Computed values

According to LAK ΔSCF on r2SCAN geometries, an In atom (with a share of the trapped electrons; neighbours O at 2.15, 2.15, 2.22 and 2.31 Å; H at 2.37 Å; nearest metal Ga at 2.74 Å; 2.03 Å from the defect) at an O vacancy holding one H (charge -1; as H on metal; the missing O was bonded to 1 In, 1 Ga and 2 Zn; nearest metals In at 2.0 Å, Zn at 2.0 Å, Zn at 2.1 Å, Ga at 2.2 Å and Zn at 3.4 Å) in amorphous In-Ga-Zn oxide (In:Ga:Zn = 1:1:2) (remark: not checked against measurements; a learned potential made the glass; metals trap two of the electrons, and in HSE06 such forms are almost never as stable as charge +1; without the cell's charged background, about 0.2 eV higher per unit of positive charge) has a ΔBE(In 3d) relative to the In mean in the defect-free film of -0.24 eV. At the HSE06 ΔSCF on r2SCAN geometries level, a metal with a share of the trapped electrons at an O vacancy (charge 0) in non-crystalline In–Ga–Zn oxide with [In]:[Ga]:[Zn] = 3:1:1 (remark: not checked against measurements; a learned potential made the glass; some sites may ionize in a larger cell; some sites aren't minima in HSE06; some sites include a lasting rearrangement of the glass) shows an In 3d BE shift vs. the defect-free film's In mean (average of the 8 sites with 5 O as bonded neighbors) of -0.42 eV. At the r2SCAN ΔSCF level, an In atom (neighbours O at 2.11, 2.12, 2.12 and 2.13 Å; H at 2.05 Å; nearest metal In at 3.27 Å; 2.05 Å from the defect) at interstitial H (charge -1; as H on metal; nearest metals In at 2.0 Å, In at 2.1 Å, In at 2.4 Å, In at 2.8 Å and In at 3.3 Å) in amorphous form of In2O3 (remark: not checked against measurements; a learned potential made the glass; usually not the lowest form at this charge; without the cell's charged background, about 0.2 eV higher per unit of positive charge) shows a ΔBE(In 3d) relative to the In mean in the defect-free film of 0.30 eV. At the HSE06 ΔSCF level, an In atom (bonded to 5 O at 2.03 to 2.24 Å; 2.9 Å from the defect's centre; 2.5 Å into the amorphous In2O3 from the interface) at an O vacancy with added NH (charge +5; spin moment 1 μB; 1.3 Å into the amorphous In2O3 from the interface) in a stack of bilayer of a-HfO2 on top of a-In2O3 (remark: atoms' shifts narrowly missed their lab check; one small model of the interface; the mean of any spin-split line; includes a wider rearrangement of the stack; atoms move off their sites; the passivant doesn't stay bonded at the defect) shows a ΔBE(In 3d) vs. the interior mean of defect-free amorphous In2O3 of 0.92 eV. According to LAK ΔSCF on r2SCAN geometries, an In atom (with a share of the trapped electrons; neighbours O at 2.08, 2.16, 2.18 and 2.40 Å; nearest metal Ga at 2.95 Å; 1.98 Å from the defect) at an O vacancy (charge 0; the missing O was bonded to 2 In and 1 Ga; nearest metals Ga at 1.6 Å, In at 2.0 Å, In at 2.3 Å, In at 3.6 Å and In at 3.7 Å) in amorphous ternary oxide containing indium and gallium in a mole ratio of 1 to 1 (remark: not checked against measurements; a learned potential made the glass) has a ΔBE(In 3d) relative to the In mean in the defect-free film of 0.14 eV. At the HSE06 ΔSCF on r2SCAN geometries level, a nearest-neighbor In_{Ga}–Mg_{Ga} pair in monoclinic gallium sesquioxide (charge -1, on the Ga site with 6 O at 1.94 to 2.07 Å, atom: In with 6 O at 2.09 to 2.21 Å, part of the defect) (remark: such values missed their lab check, which had only other elements) shows an In 3d core-level shift with respect to In_Ga in the 0 charge state of -0.44 eV. At the LAK ΔSCF on r2SCAN geometries level, an In atom (with a share of the trapped electrons; neighbours O at 2.17, 2.19, 2.29 and 2.32 Å; nearest metal Zn at 2.57 Å; 4.3 Å from the defect) at interstitial H (charge -1; as a hydroxyl; nearest metals Zn at 2.3 Å, Ga at 2.3 Å, In at 2.5 Å, Ga at 2.8 Å and Ga at 3.0 Å) in non-crystalline In–Ga–Zn oxide with [In]:[Ga]:[Zn] = 1:4:1 (remark: not checked against measurements; a learned potential made the glass; metals trap two of the electrons, and in HSE06 such forms are almost never as stable as charge +1; without the cell's charged background, about 0.2 eV higher per unit of positive charge) shows a ΔBE(In 3d) relative to the In mean in the defect-free film of -0.56 eV. At the HSE06 ΔSCF on r2SCAN geometries level, an In atom (with a share of the trapped electrons; neighbours O at 2.07, 2.15, 2.23 and 2.62 Å; H at 2.18 Å; nearest metal In at 2.97 Å; 1.72 Å from the defect) at an O vacancy holding one H (charge -1; as H on metal; the missing O was bonded to 4 In; nearest metals In at 1.7 Å, In at 2.4 Å, In at 2.4 Å, In at 2.8 Å and Zn at 3.4 Å) in amorphous ternary oxide containing indium and zinc in a mole ratio of 5 to 1 (remark: not checked against measurements; a learned potential made the glass; metals trap two of the electrons, and in HSE06 such forms are almost never as stable as charge +1; without the cell's charged background, about 0.2 eV higher per unit of positive charge) shows a ΔBE(In 3d) relative to the In mean in the defect-free film of -0.23 eV.